compound	symmetry	system	functional	remark	result
Cd2SnGeO6	R3, #146	(0001) plane strained biaxially by +0.8%	DFT (PBE)	doubtful	hole conductivity effective mass (directional harmonic mean) 2.622 m0
LuInGa2O6	R3	-1.6% biaxial strain in the (0001) plane	PBEsol+D3	doubtful	hole conductivity effective mass (directional harmonic mean) 2.190 m0
InGaN2	Cm	+0.8% uniaxial strain along [100]	GLLB-SC	-	hole conductivity effective mass (directional harmonic mean) 0.272 m0
BiAl3O6	Pm, #6	-	rSCAN	doubtful	hole conductivity effective mass (directional harmonic mean) 3.240 m0
TaNbO5	P21/m, #11	[001], [010] shear strain component = +0.75%	DFT (PBEsol)	doubtful	hole conductivity effective mass (directional harmonic mean) 2.279 m0
BiAlO3	R3m, #160	(0001) plane strained biaxially by -3%	GLLB-SC	-	hole conductivity effective mass (directional harmonic mean) 1.158 m0
CdZnGa4O8	C2/m, #12	(001) plane strained biaxially by +0.5%	PBE+D3(BJ)	doubtful	hole conductivity effective mass (directional harmonic mean) 1.649 m0
Na3AlP2	C2/c, #15	(001) plane strained biaxially by -3%	DFT (PBEsol)	doubtful: it relaxed to a cell whose proportions differ from the given one's by over 8%	hole conductivity effective mass (directional harmonic mean) 1.406 m0; energy difference ΔE with respect to the unstrained lattice 7.800 meV/atom; avg. in-plane stress (+ = tension) -1.684 GPa
HfS3	P21/m, #11	(001) plane strained biaxially by +1.5%	DFT-LDA	-	hole conductivity effective mass (directional harmonic mean) 0.659 m0; energy difference ΔE with respect to the unstrained lattice 3.929 meV/atom; avg. in-plane stress (+ = tension) 2.355 GPa
monoclinic GaAlO3	C2/m	-	AM05	-	hole conductivity effective mass (directional harmonic mean) 4.164 m0
RbLiH2	P4/mmm, #123	-	WC	-	hole conductivity effective mass (directional harmonic mean) 0.672 m0
MgCdZn2S4	Pm, #6	-	DFT (PBEsol)	-	hole conductivity effective mass (directional harmonic mean) 0.505 m0
Na2CO3	C2/m, #12	(001) plane strained biaxially by -1.5%	DFT (PBE)	doubtful	hole conductivity effective mass (directional harmonic mean) 2.906 m0
calcite LuBO3	-	-	RPBE+U	-	hole conductivity effective mass (directional harmonic mean) 1.304 m0
Na2SO4-V	-	(001) plane strained biaxially by +1.5%	rSCAN	doubtful	hole conductivity effective mass (directional harmonic mean) 4.803 m0
tausonite (SrTiO3)	-	-	r2SCAN meta-GGA	doubtful	hole conductivity effective mass (directional harmonic mean) 1.175 m0
AlGaAs2	P-4m2, #115	cell parameters taken from AlGaP2	DFT (PBE)	-	hole conductivity effective mass (directional harmonic mean) 0.198 m0
Al2NP	P-6m2, #187	-	optB88-vdW	doubtful: it relaxed to a cell whose proportions differ from the given one's by over 8%	hole conductivity effective mass (directional harmonic mean) 1.466 m0
TiSi3O8	C2/m	on the lattice of GeSi3O8	DFT-LDA	-	hole conductivity effective mass (directional harmonic mean) 1.399 m0
Sn3N4	I-43d	-	r2SCAN meta-GGA	doubtful	hole conductivity effective mass (directional harmonic mean) 1.070 m0
Sr3ZrSn2O9	Cmmm, #65	(010) plane strained biaxially by +1%	SCAN	doubtful	hole conductivity effective mass (directional harmonic mean) 1.166 m0
LiGaHf2O6	Pmm2, #25	cell parameters taken from LiInHf2O6	PW91	doubtful	hole conductivity effective mass (directional harmonic mean) 5.334 m0
Sc2In2AlN5	C2/m, #12	+0.75% strain applied along the [010] axis	r2SCAN meta-GGA	-	hole conductivity effective mass (directional harmonic mean) 0.715 m0; energy difference ΔE with respect to the unstrained lattice 0.600 meV/atom; uniaxial normal stress (compression negative) 2.497 GPa
SrZrO3	Pnma	+1.5% uniaxial strain along [010]	DFT (PBEsol)	doubtful	hole conductivity effective mass (directional harmonic mean) 4.996 m0